Computed values

BaSrAgB<sub>2</sub>S<sub>6</sub> (Cm) / DFT (LDA) / calculated bandgap energy: 0.0 eV
Ag2In2STe2Se (C2) / DFT (r2SCAN) / bulk modulus K: 43 GPa